Calculated properties

brookite TiO2 with 2 substitutional Dy_Ti and 1 V_O in 8 formula units, energetically preferred among sampled configurations, mechanically free | LDA (remark: the same calculation in r2SCAN+rVV10 missed its lab check; the brookite cell is probably only metastable; the brookite cell is partly reconstructed; these methods wrongly put other TiO2 phases below rutile; the brookite cell's phonons weren't tested) | energy relative to rutile -89.0 meV per formula unit
anatase TiO2 with 1 Ga for Ti and 1 V for Ti in 8 formula units, lowest arrangement found, stress-free | LDA (remark: the same calculation in r2SCAN+rVV10 missed its lab check; these methods wrongly put other TiO2 phases below rutile) | energy relative to rutile 2.5 meV per formula unit